DFT results

Task: estimate the ωB97M-V without VV10//ωB97X-D3(BJ) result for gaseous Mg(NHMe)2 (name: bis(methylamido)magnesium) (remark: not checked against measurements).
Answer: isotropic static electronic polarizability 10.4 Å^3

Task: estimate the ωB97M-V without VV10//ωB97X-D3(BJ) result for gaseous GeF3Cl (name: chlorotrifluorogermane) (remark: not checked against measurements).
Answer: isotropic static electronic polarizability 6.10 Å^3

Task: estimate the ωB97M-V without VV10//ωB97X-D3(BJ) result for gaseous VOF (name: fluorooxovanadium) (remark: not checked against measurements).
Answer: isotropic static electronic polarizability 4.55 Å^3

Q: What does ωB97M-V without VV10//ωB97X-D3(BJ) give for gaseous GaMe2(SiCl3) (name: dimethyl(trichlorosilyl)gallium) (remark: not checked against measurements)?
A: The isotropic static electronic polarizability is 18.4 Å^3.

Task: estimate the ωB97M-V without VV10//ωB97X-D3(BJ) result for gaseous IF7 (name: iodine heptafluoride) (remark: not checked against measurements).
Answer: isotropic static electronic polarizability 6.83 Å^3

Q: What does ωB97M-V without VV10//ωB97X-D3(BJ) give for gaseous LaCl3(SMe2) (name: trichloro(dimethyl sulfide)lanthanum) (remark: not checked against measurements)?
A: The isotropic static electronic polarizability is 19.8 Å^3.

Q: What does ωB97M-V without VV10//ωB97X-D3(BJ) give for gaseous Bi(SiH3) (name: (silyl)bismuth) (remark: not checked against measurements)?
A: The isotropic static electronic polarizability is 12.3 Å^3.

Task: estimate the ωB97M-V without VV10//ωB97X-D3(BJ) result for gaseous MoH (name: molybdenum monohydride) (remark: not checked against measurements).
Answer: isotropic static electronic polarizability 10.1 Å^3

Task: estimate the ωB97M-V without VV10//ωB97X-D3(BJ) result for gaseous SiCl(NMe2) (name: chloro(dimethylamido)silicon) (remark: not checked against measurements).
Answer: isotropic static electronic polarizability 11.8 Å^3

Q: What does ωB97M-V without VV10//ωB97X-D3(BJ) give for gaseous CdH (name: cadmium monohydride) (remark: not checked against measurements)?
A: The isotropic static electronic polarizability is 7.51 Å^3.

Task: estimate the ωB97M-V without VV10//ωB97X-D3(BJ) result for gaseous Rh(iPr-amd) (name: (N,N'-diisopropylacetamidinato)rhodium) (remark: not checked against measurements; a ground state's spin is unsure; spin-contaminated).
Answer: isotropic static electronic polarizability 22.6 Å^3

Q: What does ωB97M-V without VV10//ωB97X-D3(BJ) give for gaseous RuOCl3 (name: trichlorooxoruthenium) (remark: not checked against measurements)?
A: The isotropic static electronic polarizability is 13.1 Å^3.

Q: What does ωB97M-V without VV10//ωB97X-D3(BJ) give for gaseous W(C6H6)(CO)2 (name: (benzene)dicarbonyltungsten) (remark: not checked against measurements)?
A: The isotropic static electronic polarizability is 21.1 Å^3.

Task: estimate the ωB97M-V without VV10//ωB97X-D3(BJ) result for gaseous NiHI (name: hydridoiodonickel) (remark: not checked against measurements).
Answer: isotropic static electronic polarizability 10.0 Å^3

Q: What does ωB97M-V without VV10//ωB97X-D3(BJ) give for gaseous SnCl3(NMe2) (name: trichloro(dimethylamido)tin) (remark: not checked against measurements)?
A: The isotropic static electronic polarizability is 16.8 Å^3.

Q: What does ωB97M-V without VV10//ωB97X-D3(BJ) give for gaseous IrOI2 (name: diiodooxoiridium) (remark: not checked against measurements)?
A: The isotropic static electronic polarizability is 17.1 Å^3.

Q: What does ωB97M-V without VV10//ωB97X-D3(BJ) give for gaseous Fe(CO)2 (name: dicarbonyliron) (remark: not checked against measurements)?
A: The isotropic static electronic polarizability is 13.8 Å^3.

Q: What does ωB97M-V without VV10//ωB97X-D3(BJ) give for gaseous TaCl5(py) (name: pentachloro(pyridine)tantalum) (remark: not checked against measurements)?
A: The isotropic static electronic polarizability is 26.9 Å^3.

Task: estimate the ωB97M-V without VV10//ωB97X-D3(BJ) result for gaseous Si(OMe)2(OEt) (name: ethoxodimethoxosilicon) (remark: not checked against measurements).
Answer: isotropic static electronic polarizability 13.9 Å^3

Q: What does ωB97M-V without VV10//ωB97X-D3(BJ) give for gaseous BHBr2 (name: dibromoborane) (remark: not checked against measurements)?
A: The isotropic static electronic polarizability is 8.59 Å^3.

Q: What does ωB97M-V without VV10//ωB97X-D3(BJ) give for gaseous AlH2(iBu) (name: dihydrido(isobutyl)aluminium) (remark: not checked against measurements)?
A: The isotropic static electronic polarizability is 11.9 Å^3.

Task: estimate the ωB97M-V without VV10//ωB97X-D3(BJ) result for gaseous BH(NMe2)2 (name: bis(dimethylamino)borane) (remark: not checked against measurements).
Answer: isotropic static electronic polarizability 12.9 Å^3

Q: What does ωB97M-V without VV10//ωB97X-D3(BJ) give for gaseous Ir(acac)(C2H4) (name: (acetylacetonato)(ethylene)iridium) (remark: not checked against measurements)?
A: The isotropic static electronic polarizability is 20.4 Å^3.

Task: estimate the ωB97M-V without VV10//ωB97X-D3(BJ) result for gaseous Ir(PF3)3 (name: tris(trifluorophosphine)iridium) (remark: not checked against measurements).
Answer: isotropic static electronic polarizability 16.7 Å^3